{"compound": "elementary step MoCl4* + * → MoCl3* + Cl* on Mo3Si(110) with Si termination", "method": "RPBE//rev-vdW-DF2", "remark": "this method puts whole depositions too far uphill", "surface reaction energy ΔE, each adsorbate in its own cell [eV]": -0.43}
{"compound": "bond-breaking step that turns adsorbed CH3NCH into adsorbed CH3NC plus hydrogen adatom on Co/Si-terminated CoSi(100)", "method": "rev-vdW-DF2", "carbon-hydrogen distance in the activated complex (bond being broken) [Å]": 1.50, "TS imaginary mode frequency with a frozen slab (absolute value) [1/cm]": 510, "net Bader charge on the adsorbate in the activated complex [e]": -0.12, "ZPE correction to the forward barrier [eV]": -0.16}